Relaxed structures from a DFT study of Re on Zr's site in HfZrO4 (P21)

They can include metastable forms and reference structures, such as a clean host or a free molecule. Learned potentials proposed many of the starting structures, and made any amorphous part.

A periodic cell (Hf32O128ReZr31, charge -3), relaxed in r2SCAN:
192
Lattice="10.1016 -10.1551 -0.0009 -10.1016 -10.1551 0.0009 -10.097 0 -10.5312" pbc="T T T"
Hf -13.975 -10.155 -10.371
Hf -3.841 -10.156 -10.358
Hf -8.916 -10.121 -10.372
Hf -13.988 -5.106 -10.362
Hf -13.931 -15.245 -10.342
Hf -8.949 -15.124 -10.334
Hf -19.01 -10.144 -10.31
Hf -8.908 -5.06 -10.346
O -7.932 -1.95 -9.902
O -7.719 -16.646 -9.788
O -12.949 -11.955 -9.837
O -2.863 -11.972 -9.849
O -7.894 -11.895 -9.848
O -12.915 -6.879 -9.818
O -7.881 -6.878 -9.831
O -2.792 -6.868 -9.824
O -5.238 -13.977 -9.378
O -10.326 -13.897 -9.313
O -15.32 -8.93 -9.306
O -10.278 -8.854 -9.328
O -5.24 -8.887 -9.344
O -0.313 -8.948 -9.312
O -10.289 -3.809 -9.327
O -5.225 -3.823 -9.338
O -0.226 -11.454 -9.157
O -10.202 -16.462 -9.121
O -5.157 -16.526 -9.095
O -15.334 -11.45 -9.148
O -10.288 -11.371 -9.145
O -5.235 -11.43 -9.119
O -5.206 -6.354 -9.122
O -10.261 -6.333 -9.112
Re -8.687 -18.097 -8.653
O -12.975 -14.533 -8.593
O -2.878 -14.53 -8.607
O -7.936 -14.348 -8.617
O -2.907 -9.474 -8.593
O -12.974 -9.448 -8.619
O -7.933 -9.435 -8.605
O -7.943 -4.404 -8.581
O -8.11 -20.134 -8.415
Zr -13.951 -12.701 -8.064
Zr -3.871 -12.714 -8.068
Zr -8.931 -12.614 -8.058
Zr -8.9 -7.589 -8.059
Zr -3.832 -7.621 -8.075
Zr -8.889 -2.487 -8.094
Zr -13.956 -7.61 -8.046
Zr -6.344 -15.326 -7.792
Zr -11.214 -15.263 -7.719
Zr -16.335 -10.172 -7.726
Zr -11.281 -10.116 -7.726
Zr -6.217 -10.137 -7.734
Zr -1.135 -10.117 -7.705
Zr -6.216 -5.064 -7.727
Zr -11.267 -5.046 -7.736
O -7.196 -17.112 -7.25
O -12.255 -11.954 -7.195
O -2.16 -12.001 -7.189
O -7.221 -11.934 -7.175
O -12.24 -6.897 -7.183
O -7.185 -6.913 -7.188
O -2.173 -6.911 -7.185
O -7.135 -1.958 -7.203
O -4.901 -13.981 -6.704
O -9.909 -13.899 -6.672
O -14.945 -8.873 -6.654
O -9.908 -8.857 -6.667
O -4.862 -8.88 -6.666
O 0.214 -8.841 -6.691
O -9.898 -3.786 -6.673
O -4.854 -3.807 -6.666
O -4.853 -16.502 -6.453
O -14.944 -11.412 -6.47
O -9.916 -11.376 -6.46
O -4.85 -11.425 -6.465
O 0.204 -11.413 -6.473
O -9.889 -6.326 -6.459
O -4.843 -6.341 -6.455
O 0.032 -6.199 -6.3
O -7.262 -14.502 -5.974
O -2.197 -14.488 -5.965
O -12.299 -9.39 -5.964
O -7.244 -9.397 -5.959
O -2.198 -9.418 -5.968
O -2.218 -4.284 -5.964
O 2.908 -9.465 -5.934
O -7.218 -4.378 -5.94
Hf -6.261 -17.768 -5.497
Hf -6.227 -12.713 -5.466
Hf -1.164 -12.684 -5.452
Hf -11.279 -12.679 -5.441
Hf -11.262 -7.595 -5.433
Hf -6.208 -7.603 -5.43
Hf -1.142 -7.6 -5.45
Hf -6.212 -2.547 -5.431
Hf -8.94 -15.218 -5.086
Hf -3.894 -15.231 -5.117
Hf -3.867 -10.151 -5.101
Hf -13.989 -10.126 -5.097
Hf -8.916 -10.142 -5.086
Hf 1.168 -10.103 -5.146
Hf -8.915 -5.06 -5.092
Hf -3.851 -5.077 -5.091
O -2.834 -17.017 -4.564
O -7.899 -11.953 -4.576
O 2.2 -11.962 -4.593
O -2.837 -11.947 -4.567
O -7.891 -6.875 -4.559
O 2.198 -6.869 -4.57
O -2.848 -1.777 -4.565
O -2.834 -6.861 -4.547
O -5.237 -13.951 -4.083
O -0.187 -13.945 -4.073
O -10.287 -8.868 -4.071
O -5.236 -8.879 -4.066
O -0.191 -8.865 -4.067
O 4.859 -8.858 -4.065
O -5.233 -3.811 -4.06
O -0.201 -3.788 -4.056
O -5.213 -16.486 -3.854
O -0.175 -16.481 -3.869
O -10.28 -11.404 -3.868
O -5.22 -11.425 -3.878
O -0.171 -11.402 -3.878
O 4.873 -11.41 -3.868
O -5.236 -6.348 -3.848
O -0.157 -6.339 -3.775
O -2.886 -19.586 -3.35
O -2.885 -14.521 -3.35
O 2.155 -9.442 -3.355
O -7.938 -14.516 -3.321
O 2.162 -14.531 -3.335
O -7.939 -9.457 -3.325
O -2.895 -9.447 -3.338
O -2.883 -4.359 -3.333
Zr -3.841 -17.744 -2.79
Zr -8.916 -12.668 -2.793
Zr -3.858 -12.685 -2.808
Zr 1.203 -12.662 -2.816
Zr -8.917 -7.591 -2.794
Zr -3.885 -7.6 -2.765
Zr 1.202 -7.598 -2.789
Zr -3.868 -2.524 -2.799
Zr -6.223 -15.22 -2.476
Zr -1.177 -15.21 -2.465
Zr -6.209 -10.161 -2.475
Zr -11.281 -10.131 -2.452
Zr -1.173 -10.129 -2.484
Zr 3.876 -10.117 -2.483
Zr -6.232 -5.097 -2.422
Zr -1.178 -5.061 -2.449
O -7.167 -12.039 -1.962
O -2.121 -17.045 -1.91
O -2.148 -11.971 -1.937
O 2.899 -11.948 -1.94
O -7.213 -6.981 -1.884
O -2.163 -6.903 -1.906
O 2.917 -6.906 -1.927
O -2.16 -1.827 -1.924
O -4.853 -13.968 -1.414
O 0.162 -13.908 -1.415
O -9.923 -8.854 -1.421
O -4.861 -8.896 -1.391
O 0.184 -8.865 -1.408
O 5.243 -8.872 -1.409
O -4.873 -3.801 -1.419
O 0.194 -3.795 -1.393
O -4.83 -16.496 -1.191
O 0.255 -16.439 -1.209
O -9.91 -11.4 -1.224
O -4.824 -11.435 -1.219
O 0.204 -11.388 -1.211
O 5.246 -11.409 -1.203
O -4.873 -6.345 -1.183
O 0.205 -6.333 -1.164
O -2.193 -14.467 -0.702
O 2.819 -14.412 -0.741
O -7.174 -9.594 -0.677
O -2.187 -9.417 -0.698
O 2.852 -9.384 -0.715
O 7.904 -9.407 -0.706
O 2.885 -4.382 -0.688
O -2.2 -4.34 -0.69
Hf -6.207 -12.712 -0.184
Hf -1.173 -12.655 -0.182
Hf 3.879 -12.68 -0.171
Hf -1.166 -7.604 -0.163
Hf 3.9 -7.603 -0.171
Hf -1.163 -2.523 -0.164
Hf -1.043 -17.74 -0.133
Hf -6.385 -7.742 -0.05

A periodic cell (Hf32O128ReZr31, charge -2, atomic moments summing to 1 μB), relaxed in r2SCAN:
192
Lattice="10.1016 -10.1551 -0.0009 -10.1016 -10.1551 0.0009 -10.097 0 -10.5312" pbc="T T T"
Hf -13.972 -10.155 -10.366
Hf -3.859 -10.152 -10.356
Hf -8.921 -10.128 -10.369
Hf -13.982 -5.083 -10.36
Hf -13.954 -15.229 -10.347
Hf -8.948 -15.154 -10.344
Hf -19.013 -10.137 -10.321
Hf -8.915 -5.057 -10.348
O -7.93 -1.909 -9.888
O -7.793 -16.773 -9.847
O -12.945 -11.955 -9.834
O -2.863 -11.963 -9.845
O -7.895 -11.909 -9.844
O -12.929 -6.873 -9.821
O -7.888 -6.872 -9.829
O -2.823 -6.865 -9.833
O -5.246 -13.969 -9.356
O -10.32 -13.923 -9.319
O -15.332 -8.917 -9.31
O -10.284 -8.858 -9.328
O -5.247 -8.882 -9.34
O -0.275 -8.916 -9.319
O -10.294 -3.801 -9.327
O -5.233 -3.814 -9.335
O -0.223 -11.437 -9.151
O -10.199 -16.502 -9.138
O -5.184 -16.516 -9.108
O -15.323 -11.446 -9.137
O -10.285 -11.385 -9.139
O -5.234 -11.421 -9.12
O -10.271 -6.331 -9.114
O -5.219 -6.346 -9.124
O -12.976 -14.538 -8.599
O -2.886 -14.524 -8.607
O -7.938 -14.402 -8.618
O -2.904 -9.458 -8.6
O -12.979 -9.444 -8.615
O -7.938 -9.434 -8.606
O -7.945 -4.388 -8.588
Re -8.72 -18.062 -8.493
O -8.076 -20.063 -8.44
Zr -13.946 -12.708 -8.06
Zr -3.87 -12.697 -8.062
Zr -8.926 -12.634 -8.061
Zr -8.906 -7.588 -8.06
Zr -3.854 -7.612 -8.067
Zr -8.896 -2.486 -8.089
Zr -13.958 -7.606 -8.05
Zr -6.316 -15.292 -7.765
Zr -11.22 -15.27 -7.721
Zr -16.312 -10.179 -7.717
Zr -11.279 -10.119 -7.726
Zr -6.226 -10.138 -7.732
Zr -1.144 -10.106 -7.72
Zr -6.224 -5.061 -7.729
Zr -11.273 -5.044 -7.732
O -7.222 -17.108 -7.251
O -12.255 -11.954 -7.193
O -2.16 -11.986 -7.191
O -7.217 -11.949 -7.179
O -12.25 -6.893 -7.183
O -7.193 -6.909 -7.187
O -2.174 -6.915 -7.197
O -7.148 -1.933 -7.195
O -4.895 -13.975 -6.692
O -9.91 -13.905 -6.674
O -14.942 -8.875 -6.657
O -9.911 -8.855 -6.664
O -4.863 -8.878 -6.666
O 0.242 -8.822 -6.718
O -9.904 -3.779 -6.673
O -4.861 -3.807 -6.665
O -4.867 -16.5 -6.46
O -14.942 -11.415 -6.462
O -9.911 -11.38 -6.459
O -4.853 -11.419 -6.462
O 0.199 -11.399 -6.474
O -9.897 -6.322 -6.461
O -4.849 -6.34 -6.455
O 0.033 -6.198 -6.305
O -7.26 -14.495 -5.968
O -2.202 -14.48 -5.967
O -12.296 -9.392 -5.961
O -7.247 -9.397 -5.96
O -2.181 -9.417 -5.972
O -2.216 -4.289 -5.975
O 2.905 -9.453 -5.941
O -7.228 -4.365 -5.945
Hf -6.263 -17.768 -5.485
Hf -6.227 -12.7 -5.453
Hf -1.169 -12.675 -5.452
Hf -11.277 -12.679 -5.442
Hf -11.269 -7.592 -5.432
Hf -6.214 -7.601 -5.425
Hf -1.144 -7.594 -5.449
Hf -6.216 -2.543 -5.427
Hf -8.942 -15.215 -5.085
Hf -3.893 -15.223 -5.114
Hf -13.981 -10.129 -5.09
Hf -8.921 -10.137 -5.086
Hf -3.865 -10.146 -5.102
Hf 1.175 -10.107 -5.14
Hf -8.923 -5.056 -5.095
Hf -3.855 -5.07 -5.094
O -2.845 -17.014 -4.567
O -7.898 -11.944 -4.571
O -2.842 -11.941 -4.567
O 2.2 -11.949 -4.587
O -7.897 -6.866 -4.564
O -2.833 -6.859 -4.558
O 2.194 -6.868 -4.571
O -2.846 -1.779 -4.563
O -5.242 -13.946 -4.076
O -0.194 -13.939 -4.074
O -10.29 -8.861 -4.064
O -5.237 -8.874 -4.067
O -0.187 -8.864 -4.079
O 4.856 -8.857 -4.069
O -5.235 -3.804 -4.061
O -0.202 -3.783 -4.058
O -5.227 -16.482 -3.863
O -0.179 -16.479 -3.867
O -10.28 -11.399 -3.864
O -5.224 -11.413 -3.868
O -0.175 -11.399 -3.877
O 4.875 -11.407 -3.863
O -5.229 -6.34 -3.849
O -0.163 -6.336 -3.782
O -2.894 -14.516 -3.352
O 2.156 -9.44 -3.352
O -2.887 -19.584 -3.344
O -7.941 -14.506 -3.321
O 2.159 -14.518 -3.342
O -7.941 -9.442 -3.327
O -2.889 -9.438 -3.346
O -2.885 -4.357 -3.337
Zr -3.866 -17.746 -2.801
Zr -8.917 -12.662 -2.79
Zr -3.863 -12.676 -2.805
Zr 1.195 -12.66 -2.814
Zr -8.916 -7.585 -2.792
Zr -3.872 -7.596 -2.783
Zr 1.195 -7.596 -2.789
Zr -3.865 -2.52 -2.797
Zr -6.23 -15.215 -2.474
Zr -1.182 -15.203 -2.474
Zr -11.275 -10.126 -2.454
Zr -6.22 -10.143 -2.463
Zr -1.175 -10.127 -2.48
Zr 3.872 -10.123 -2.48
Zr -1.179 -5.056 -2.451
Zr -6.236 -5.077 -2.443
O -2.148 -17.045 -1.921
O -7.184 -12.001 -1.942
O -2.151 -11.971 -1.933
O 2.897 -11.957 -1.935
O -7.208 -6.937 -1.907
O -2.165 -6.897 -1.906
O 2.908 -6.901 -1.925
O -2.159 -1.815 -1.922
O -4.86 -13.958 -1.411
O 0.167 -13.918 -1.417
O -4.857 -8.884 -1.396
O 0.181 -8.866 -1.407
O 5.236 -8.871 -1.406
O -9.918 -8.841 -1.401
O -4.869 -3.8 -1.411
O 0.19 -3.788 -1.394
O -4.841 -16.49 -1.195
O 0.211 -16.451 -1.206
O -9.909 -11.391 -1.212
O -4.839 -11.423 -1.208
O 0.2 -11.393 -1.209
O 5.243 -11.409 -1.199
O -4.878 -6.348 -1.172
O 0.2 -6.329 -1.167
O -2.199 -14.473 -0.705
O 2.83 -14.436 -0.729
O -7.205 -9.485 -0.668
O -2.193 -9.414 -0.699
O 2.848 -9.388 -0.71
O 7.901 -9.396 -0.7
O 2.873 -4.361 -0.691
O -2.201 -4.33 -0.691
Hf -1.132 -17.735 -0.164
Hf -6.216 -12.703 -0.177
Hf -1.172 -12.667 -0.179
Hf 3.876 -12.683 -0.17
Hf -1.172 -7.603 -0.164
Hf 3.889 -7.6 -0.171
Hf -1.167 -2.518 -0.165
Hf -6.291 -7.665 -0.092

A periodic cell (Hf32O128ReZr31, atomic moments summing to 2.9 μB), relaxed in r2SCAN:
192
Lattice="10.1016 -10.1551 -0.0009 -10.1016 -10.1551 0.0009 -10.097 0 -10.5312" pbc="T T T"
Hf -13.972 -15.226 -10.352
Hf -19.014 -10.193 -10.407
Hf -13.966 -10.162 -10.359
Hf -3.874 -10.156 -10.359
Hf -8.927 -10.148 -10.362
Hf -13.982 -5.07 -10.355
Hf -8.927 -5.07 -10.353
Hf -8.94 -15.225 -10.341
O -7.898 -17.071 -9.844
O -12.944 -11.957 -9.83
O -2.853 -11.955 -9.828
O -7.898 -11.941 -9.835
O -12.955 -6.872 -9.825
O -7.894 -6.87 -9.824
O -2.833 -6.863 -9.829
O -7.896 -1.81 -9.839
O -0.152 -8.878 -9.355
O -10.305 -13.963 -9.33
O -5.251 -13.964 -9.328
O -15.346 -8.892 -9.328
O -10.293 -8.875 -9.33
O -5.243 -8.886 -9.335
O -10.299 -3.796 -9.323
O -5.244 -3.808 -9.331
O -10.221 -16.514 -9.057
O -5.244 -16.506 -9.137
O -15.315 -11.437 -9.122
O -10.284 -11.415 -9.129
O -5.228 -11.422 -9.121
O -0.18 -11.408 -9.137
O -10.285 -6.337 -9.112
O -5.227 -6.345 -9.126
O -7.928 -19.688 -8.584
O -12.99 -14.536 -8.6
O -7.943 -14.501 -8.62
O -2.896 -14.526 -8.605
O -12.992 -9.44 -8.609
O -7.942 -9.444 -8.607
O -2.876 -9.437 -8.619
O -7.949 -4.367 -8.598
Re -8.849 -17.938 -8.275
Zr -13.945 -12.711 -8.055
Zr -8.921 -12.67 -8.064
Zr -3.869 -12.69 -8.054
Zr -13.972 -7.603 -8.063
Zr -8.917 -7.601 -8.061
Zr -3.869 -7.604 -8.06
Zr -8.917 -2.519 -8.064
Zr -11.258 -15.244 -7.697
Zr -6.276 -15.245 -7.738
Zr -16.28 -10.177 -7.712
Zr -11.281 -10.133 -7.729
Zr -6.233 -10.145 -7.731
Zr -1.173 -10.122 -7.728
Zr -11.286 -5.057 -7.724
Zr -6.236 -5.069 -7.73
O -7.304 -17.11 -7.233
O -12.256 -11.965 -7.186
O -7.21 -11.98 -7.188
O -2.152 -11.977 -7.192
O -12.274 -6.895 -7.179
O -7.209 -6.908 -7.182
O -2.187 -6.91 -7.182
O -7.197 -1.85 -7.189
O -4.884 -13.974 -6.676
O -9.917 -13.92 -6.67
O -14.955 -8.887 -6.666
O -9.921 -8.866 -6.666
O -4.859 -8.885 -6.668
O 0.227 -8.793 -6.741
O -9.921 -3.785 -6.663
O -4.882 -3.806 -6.667
O -4.912 -16.51 -6.472
O -14.946 -11.428 -6.453
O -9.905 -11.396 -6.464
O -4.852 -11.425 -6.461
O 0.199 -11.386 -6.469
O -9.914 -6.329 -6.456
O -4.861 -6.34 -6.457
O 0.043 -6.228 -6.314
O -7.263 -14.498 -5.967
O -2.212 -14.477 -5.965
O -12.301 -9.405 -5.961
O -7.249 -9.409 -5.964
O -2.173 -9.426 -5.971
O 2.881 -9.449 -5.959
O -7.256 -4.339 -5.957
O -2.228 -4.29 -5.968
Hf -6.271 -17.785 -5.455
Hf -11.275 -12.68 -5.436
Hf -6.228 -12.698 -5.442
Hf -1.171 -12.677 -5.438
Hf -11.278 -7.607 -5.431
Hf -6.223 -7.611 -5.43
Hf -1.169 -7.594 -5.425
Hf -6.228 -2.539 -5.429
Hf -8.945 -15.225 -5.084
Hf -3.895 -15.236 -5.106
Hf -3.867 -10.151 -5.099
Hf -13.978 -10.144 -5.086
Hf -8.925 -10.145 -5.094
Hf 1.188 -10.138 -5.104
Hf -8.931 -5.07 -5.089
Hf -3.877 -5.067 -5.095
O -2.859 -17.025 -4.57
O 2.197 -11.951 -4.568
O -7.897 -11.949 -4.565
O -2.846 -11.947 -4.564
O -7.902 -6.872 -4.56
O -2.846 -6.855 -4.556
O 2.188 -6.876 -4.565
O -2.844 -1.781 -4.553
O -5.247 -13.955 -4.071
O -0.203 -13.953 -4.064
O -10.296 -8.875 -4.067
O -5.24 -8.88 -4.068
O -0.183 -8.878 -4.087
O 4.846 -8.87 -4.071
O -5.248 -3.8 -4.062
O -0.206 -3.797 -4.061
O -5.243 -16.492 -3.865
O -0.182 -16.494 -3.852
O -10.278 -11.414 -3.861
O -5.226 -11.42 -3.862
O -0.179 -11.414 -3.867
O 4.869 -11.416 -3.859
O -5.239 -6.341 -3.857
O -0.172 -6.347 -3.787
O -2.885 -9.439 -3.351
O -2.898 -19.59 -3.339
O -7.942 -14.516 -3.325
O -2.901 -14.53 -3.349
O 2.152 -14.522 -3.338
O -7.939 -9.44 -3.338
O 2.16 -9.45 -3.342
O -2.9 -4.366 -3.333
Zr -3.885 -17.751 -2.804
Zr -8.917 -12.689 -2.802
Zr -3.864 -12.687 -2.8
Zr 1.18 -12.678 -2.798
Zr -8.917 -7.603 -2.794
Zr -3.862 -7.599 -2.804
Zr 1.187 -7.607 -2.781
Zr -3.869 -2.527 -2.794
Zr -6.235 -15.222 -2.465
Zr -1.191 -15.218 -2.467
Zr -11.292 -10.144 -2.476
Zr -6.228 -10.15 -2.474
Zr -1.181 -10.145 -2.474
Zr 3.867 -10.145 -2.466
Zr -6.239 -5.065 -2.462
Zr -1.186 -5.066 -2.456
O -2.162 -17.066 -1.926
O -7.211 -11.98 -1.918
O -2.154 -11.986 -1.927
O 2.894 -11.991 -1.922
O -7.21 -6.908 -1.91
O -2.164 -6.907 -1.908
O 2.897 -6.903 -1.917
O -2.161 -1.825 -1.916
O -4.871 -13.957 -1.404
O 0.182 -13.96 -1.399
O -9.92 -8.887 -1.416
O -4.866 -8.881 -1.405
O 0.173 -8.882 -1.406
O 5.234 -8.881 -1.403
O -4.878 -3.803 -1.399
O 0.178 -3.803 -1.395
O -4.852 -16.495 -1.194
O 0.181 -16.496 -1.175
O -9.91 -11.428 -1.209
O -4.853 -11.42 -1.2
O 0.196 -11.418 -1.201
O 5.242 -11.42 -1.193
O -4.847 -6.339 -1.205
O 0.191 -6.343 -1.168
O -2.205 -14.487 -0.704
O 2.843 -14.505 -0.689
O -7.244 -9.418 -0.694
O -2.203 -9.417 -0.701
O 2.844 -9.406 -0.702
O 7.91 -9.412 -0.694
O -2.209 -4.33 -0.688
O 2.85 -4.336 -0.691
Hf -1.188 -17.766 -0.182
Hf -6.215 -12.699 -0.17
Hf -1.173 -12.69 -0.17
Hf 3.872 -12.695 -0.162
Hf -6.188 -7.623 -0.184
Hf -1.18 -7.612 -0.162
Hf 3.877 -7.61 -0.167
Hf -1.183 -2.536 -0.163

A periodic cell (Hf32O128ReZr31, charge +2, atomic moments summing to 1 μB), relaxed in r2SCAN:
192
Lattice="10.1016 -10.1551 -0.0009 -10.1016 -10.1551 0.0009 -10.097 0 -10.5312" pbc="T T T"
Hf -13.989 -15.217 -10.368
Hf -8.937 -15.21 -10.384
Hf -13.972 -10.158 -10.36
Hf -8.929 -10.16 -10.362
Hf -3.888 -10.156 -10.364
Hf -19.049 -10.145 -10.396
Hf -13.975 -5.078 -10.373
Hf -8.937 -5.074 -10.365
O -7.997 -17.14 -9.759
O -7.905 -11.967 -9.831
O -12.951 -11.949 -9.832
O -2.843 -11.947 -9.831
O -12.979 -6.884 -9.839
O -7.9 -6.864 -9.831
O -2.811 -6.838 -9.816
O -7.873 -1.712 -9.799
O -10.261 -18.969 -9.315
O -10.315 -14.004 -9.343
O -5.249 -13.959 -9.326
O -15.364 -8.894 -9.324
O -10.3 -8.887 -9.344
O -5.239 -8.874 -9.331
O -10.298 -3.785 -9.335
O -5.25 -3.798 -9.334
O -5.303 -16.512 -9.136
O -15.33 -11.419 -9.121
O -10.284 -11.443 -9.127
O -5.228 -11.418 -9.131
O -0.175 -11.384 -9.141
O -10.297 -6.341 -9.133
O -5.224 -6.34 -9.13
O -10.177 -16.541 -9.041
O -7.999 -19.437 -8.554
O -13 -14.516 -8.613
O -7.94 -14.54 -8.631
O -2.902 -14.531 -8.617
O -7.945 -9.451 -8.611
O -13.001 -9.441 -8.607
O -2.882 -9.43 -8.625
O -7.942 -4.344 -8.62
Re -8.925 -17.758 -8.113
Zr -13.97 -12.682 -8.064
Zr -8.914 -12.697 -8.062
Zr -3.855 -12.676 -8.067
Zr -13.982 -7.61 -8.072
Zr -8.923 -7.609 -8.07
Zr -3.871 -7.596 -8.064
Zr -8.925 -2.52 -8.066
Zr -6.215 -15.164 -7.758
Zr -1.191 -10.141 -7.75
Zr -11.314 -15.217 -7.723
Zr -16.32 -10.154 -7.72
Zr -11.285 -10.153 -7.74
Zr -6.235 -10.142 -7.734
Zr -11.289 -5.061 -7.731
Zr -6.244 -5.069 -7.736
O -7.419 -17.145 -7.218
O -12.257 -11.996 -7.187
O -7.202 -11.998 -7.197
O -2.149 -11.972 -7.196
O -12.294 -6.892 -7.182
O -7.216 -6.906 -7.187
O -2.145 -6.895 -7.187
O -7.224 -1.805 -7.178
O 0.256 -8.814 -6.789
O -9.925 -13.985 -6.67
O -4.86 -13.956 -6.677
O -14.976 -8.884 -6.671
O -9.927 -8.884 -6.677
O -4.853 -8.883 -6.671
O -9.924 -3.789 -6.668
O -4.871 -3.803 -6.67
O -9.813 -16.553 -6.552
O -4.976 -16.505 -6.481
O -14.965 -11.412 -6.472
O -9.899 -11.43 -6.468
O -4.85 -11.419 -6.467
O 0.19 -11.385 -6.467
O -9.919 -6.339 -6.464
O -4.856 -6.342 -6.467
O -7.247 -14.504 -5.993
O -2.214 -14.48 -5.971
O -12.304 -9.419 -5.972
O -7.248 -9.416 -5.967
O -2.156 -9.409 -5.974
O 2.876 -9.438 -5.954
O -2.193 -4.354 -5.968
O -7.26 -4.329 -5.97
Hf -1.173 -7.609 -5.451
Hf -6.221 -17.812 -5.386
Hf -11.269 -12.695 -5.434
Hf -6.22 -12.687 -5.437
Hf -1.17 -12.685 -5.435
Hf -11.282 -7.619 -5.441
Hf -6.225 -7.618 -5.44
Hf -6.219 -2.543 -5.435
Hf -8.91 -15.23 -5.103
Hf -3.888 -15.244 -5.105
Hf -13.966 -10.165 -5.095
Hf -8.928 -10.152 -5.103
Hf 1.213 -10.185 -5.085
Hf -3.866 -10.15 -5.101
Hf -8.932 -5.078 -5.095
Hf -3.885 -5.079 -5.094
O -2.871 -17.04 -4.585
O -7.894 -11.951 -4.567
O 2.208 -11.962 -4.555
O -2.843 -11.944 -4.567
O -7.895 -6.874 -4.551
O -2.845 -6.882 -4.576
O 2.214 -6.873 -4.578
O -2.848 -1.801 -4.569
O -5.248 -13.964 -4.077
O -0.201 -13.962 -4.066
O -10.3 -8.883 -4.073
O -5.243 -8.885 -4.07
O -0.166 -8.888 -4.124
O 4.857 -8.888 -4.061
O -5.252 -3.808 -4.065
O -0.19 -3.807 -4.073
O -5.239 -16.505 -3.857
O -0.189 -16.501 -3.855
O -10.279 -11.425 -3.867
O -5.226 -11.42 -3.866
O -0.173 -11.426 -3.859
O 4.871 -11.426 -3.864
O -5.232 -6.351 -3.859
O -0.181 -6.343 -3.91
O -7.938 -14.529 -3.363
O -2.906 -14.535 -3.357
O -2.886 -9.443 -3.354
O -2.899 -19.605 -3.343
O 2.15 -14.533 -3.337
O -7.946 -9.443 -3.339
O 2.17 -9.446 -3.34
O -2.896 -4.376 -3.35
Zr -3.879 -17.762 -2.8
Zr -8.916 -12.693 -2.807
Zr -3.868 -12.689 -2.802
Zr 1.177 -12.691 -2.792
Zr -8.926 -7.61 -2.804
Zr -3.862 -7.613 -2.804
Zr 1.18 -7.61 -2.809
Zr -3.871 -2.54 -2.799
Zr -6.237 -15.222 -2.462
Zr -1.197 -15.217 -2.474
Zr -11.289 -10.157 -2.489
Zr -6.237 -10.155 -2.476
Zr -1.184 -10.156 -2.478
Zr 3.867 -10.16 -2.454
Zr -6.238 -5.076 -2.469
Zr -1.183 -5.071 -2.481
O -2.167 -17.068 -1.939
O -7.217 -11.979 -1.917
O -2.16 -11.991 -1.925
O 2.89 -11.998 -1.917
O -7.247 -6.896 -1.865
O -2.156 -6.909 -1.933
O 2.887 -6.91 -1.928
O -2.158 -1.833 -1.931
O -4.879 -13.954 -1.405
O 0.183 -13.967 -1.398
O -9.93 -8.888 -1.413
O -4.889 -8.877 -1.397
O 0.171 -8.884 -1.425
O 5.232 -8.887 -1.402
O -4.882 -3.812 -1.401
O 0.172 -3.804 -1.412
O -4.858 -16.5 -1.195
O 0.162 -16.5 -1.163
O -9.906 -11.419 -1.202
O -4.862 -11.418 -1.197
O 0.19 -11.424 -1.198
O 5.246 -11.427 -1.2
O -4.858 -6.349 -1.205
O 0.193 -6.344 -1.216
O -2.215 -14.485 -0.713
O 2.85 -14.511 -0.687
O -7.262 -9.412 -0.678
O -2.211 -9.413 -0.711
O 2.846 -9.419 -0.697
O 7.903 -9.416 -0.7
O -2.212 -4.336 -0.71
O 2.829 -4.318 -0.707
Hf -1.218 -17.791 -0.21
Hf -6.231 -12.683 -0.167
Hf -1.184 -12.692 -0.173
Hf 3.873 -12.689 -0.169
Hf -6.205 -7.636 -0.184
Hf -1.183 -7.615 -0.178
Hf 3.866 -7.615 -0.169
Hf -1.183 -2.54 -0.18
